{"formula": "SnHfTi2O8", "sg": "P3m1", "xc": "MACE-MPA-0+D3(BJ) (machine-learned potential)", "remark": "doubtful: the cell and its end members may not have kept one structure", "E_mix (ref. SnHf3O8 and SnTi3O8, both P3m1) [meV/atom]": -9.798}